Simulation summary

## gaseous POI, name: iodooxophosphorus
CCSD(T)//ωB97X-D3(BJ) results
remark: not checked against measurements
ionisation energy (vertical): 10.01 eV
AIE: 9.64 eV
vertical first electron affinity: 1.36 eV
EA (adiabatic): 1.71 eV
vertical detachment energy (VDE) of the anion: 1.86 eV

## gas-phase reaction AuMe3(PEt3) → AuMe3 + PEt3
PBE0-D3(BJ) results
remark: this method missed its lab check
bond dissociation enthalpy (BDE) at 298 K: 190.6 kJ/mol
reaction entropy at a temperature of 298 K and a pressure of 1 bar: 191 J/(mol K)